Calculated properties

r²SCAN+rVV10 gives a single adatom of Ir at a step of type A (square microfacet) on Hf(0001) (remark: this method missed its lab check on metal adatoms; the program warned about an electronic state; the slab's magnetism may be an artefact) an adsorption energy at the step's foot, from the free atom (negative if bound) of -9.452 eV.
r²SCAN+rVV10 predicts that W/Ru(0001) (single adatom, B step, triangular microfacet) (remark: this method missed its lab check on metal adatoms; the adatom is metastable, as it's lower once it enters or rearranges the surface; the slab's magnetism may be an artefact) has an adsorption energy at the step's foot, from the free atom (negative if bound) of -7.376 eV.
DFT (PBEsol) gives Cu/Ag(111) (single adatom, B step, triangular microfacet) (remark: the same calculation in r2SCAN+rVV10 missed its lab check on metal adatoms) an adsorption energy at the step's foot, from the free atom (negative if bound) of -3.371 eV.
RPBE gives a single Nb adatom at a close-packed step of Nb(110) (remark: the same calculation in r2SCAN+rVV10 missed its lab check on metal adatoms; the slab's magnetism may be an artefact) an adsorption energy at the step's foot, from the free atom (negative if bound) of -6.012 eV.
r²SCAN+rVV10 predicts that a single adatom of In at a step of type A (square microfacet) on Pd(111) (remark: this method missed its lab check on metal adatoms; the slab's magnetism may be an artefact) has an adsorption energy at the step's foot, from the free atom (negative if bound) of -4.769 eV.
DFT (PBEsol) gives Ag/Mg(0001) (single adatom, B step, triangular microfacet) (remark: the same calculation in r2SCAN+rVV10 missed its lab check on metal adatoms; the adatom is metastable, as it's lower once it enters or rearranges the surface) an adsorption energy at the step's foot, from the free atom (negative if bound) of -3.097 eV.
DFT (PBEsol) predicts that Al/Ir(111) (single adatom, B step, triangular microfacet) (remark: the same calculation in r2SCAN+rVV10 missed its lab check on metal adatoms) has an adsorption energy at the step's foot, from the free atom (negative if bound) of -5.754 eV.
r²SCAN+rVV10 gives a single In adatom at an A step (with a square microfacet) of Re(0001) (remark: this method missed its lab check on metal adatoms) an adsorption energy at the step's foot, from the free atom (negative if bound) of -4.038 eV.
r²SCAN+rVV10 gives a single adatom of Co at a step of type A (square microfacet) on Pt(111) (remark: this method missed its lab check on metal adatoms; the slab's magnetism may be an artefact) an adsorption energy at the step's foot, from the free atom (negative if bound) of -5.076 eV.
RPBE gives a single adatom of Ag at a step of type A (square microfacet) on Ni(111) (remark: the same calculation in r2SCAN+rVV10 missed its lab check on metal adatoms) an adsorption energy at the step's foot, from the free atom (negative if bound) of -2.378 eV.
r²SCAN+rVV10 predicts that a single adatom of In at a step of type A (square microfacet) on Au(111) (remark: this method missed its lab check on metal adatoms) has an adsorption energy at the step's foot, from the free atom (negative if bound) of -3.611 eV.